DFT results

Q: What does B3LYP+SOC give for Na2CdI4 (space group I-42m)?
A: The bulk modulus is 5 GPa.

Task: estimate the PBEsol result for F6FeLi (space group P312).
Answer: bulk modulus 28 GPa

Task: estimate the PET-OMat-S+D3(BJ) (machine-learned potential) result for HfS6Sn2 (space group R-3).
Answer: volume 22 Å³/atom

Q: What does HSE06 give for AlAsGa3N3 (space group P3m1)?
A: The volume is 14 Å³/atom.

Task: estimate the r²SCAN result for Nb4NiRu5Ti2 (space group I4/mmm).
Answer: density of states within about 0.4 eV of the Fermi level 0.792 states/eV per atom and highest zone-centre vibration of the computed cell 299.0 cm⁻¹

Task: estimate the PET-OMat-S (machine-learned potential) result for ordered LaAgSb0.5P0.5 (space group P-6m2) (remark: without LO-TO splitting).
Answer: highest zone-center phonon frequency 206 cm-1

Task: estimate the PBEsol result for Rh3W (space group I4/mmm) (at 5 GPa).
Answer: density of states within about 0.2 eV of the Fermi level 1.014 states/eV per atom and mean Fermi velocity 3.353 10⁵ m/s

Task: estimate the rev-vdW-DF2 result for ZnZr3 (space group Pmm2).
Answer: formation energy 0.0 eV/atom

Q: What does LDA give for Rb2Pt (space group Fm-3m)?
A: The volume is 36 Å³/atom.

Task: estimate the WC result for Cu4Hg (space group I4/m).
Answer: density of states within about 0.2 eV of the Fermi level 0.274 states/eV per atom

Q: What does PBEsol give for magnesium monosulfide (space group P42/mnm) ((110) in-plane biaxial strain of -2%)?
A: The lowest optical phonon at the zone centre (negative if imaginary) is 30.77 cm⁻¹.

Task: estimate the HSE06 result for CGe5 (space group P21) (+3% [010] uniaxial strain).
Answer: volume 17 Å³/atom